With transition-state theory on r2SCAN+rVV10 (no better than guessing on published processes), we obtain for the initial uptake of MoO2Cl2 after the inhibitor butanoic acid (100 Pa; a full layer wherever it stays) on bare Mo(110) versus amorphous Si3N4 with 4.3 NH2 and 4.3 NH per nm² (precursor at 10 Pa) (remark: this method missed its lab check on sticking probabilities; first steps on ideal surfaces, not a film's selectivity; one patch of a glass that a learned potential made; the slab has a lower form; this approach missed its lab check on selectivity) a log10 of the ratio of the uptake rate on Mo(110) to that on Si3N4 at 250 °C of 8.8.